Simulation summary

monoclinic CoRh₂ in C2/m by r2SCAN => average volume per atom 13.1 Å³/atom